Computed values

compound; system; method; remark; result
gaseous FeCl2(CO)3; name: tricarbonyldichloroiron; ωB97X-D3(BJ); a ground state's spin is unsure; "widest C–Fe–Cl angle 103 deg; ∠Cl–Fe–Cl 154 deg"
gaseous FeCl(CO)4⁻; singlet, anion of: tetracarbonylchloroiron; ωB97X-D3(BJ); -; widest C–Fe–Cl angle 180 deg